At the r2SCAN meta-GGA level, HfZrTiGeO8 (P222) (remark: doubtful: the cell and its end members may not have kept one structure) shows an energy relative to the composition-weighted average of HfZrTi₂O₈ and HfZrGe₂O₈ in their P422 forms of -15.85 meV/atom.